Calculations on ScMgZrCu (P4mm) with r²SCAN yield a σ$_{abs}$/V for a small spherical nanoparticle in water at λ = 400–700 nm of 18 μm²/μm³ and a σ$_{abs}$/V for a small spherical nanoparticle in water at λ = 700–1350 nm of 4.6 μm²/μm³.